Calculated properties

* amorphous SiOCN with 11% H (modelled as Si40O40N18C10H14), reaction Si-N + HF → Si-F + H-N of one molecule with one Si-N bond, at the bond with the lowest transition state found: r2SCAN+rVV10 (remark: barely checked against measurements; the glass is a bond-switching model; probably about 0.2 eV too low, to judge by coupled cluster on molecules; the molecule may have easier ways to react) transition-state energy above the molecule's lowest state beside the bond 0.68 eV
* bixbyite Y2O3, V_{Y} center, charge -2, spin 1/2, on the Y site with 6 O at a mean 2.28 Å, about C1 symmetry, nucleus: O with 4 Y at 2.27 to 2.37 Å, 2.76 Å from the atom with the most spin: PBEsol on HSE06 geometries (remark: this charge is never the stable one) ¹⁷O hyperfine coupling (Axx + Ayy + Azz)/3 -4.64 MHz, oxygen-17 anisotropic hyperfine constant b, defined by A∥ = a + 2b -12.5 MHz, ¹⁷O quadrupole coupling constant -0.90 MHz, local spin population from Voronoi analysis 0.081 electrons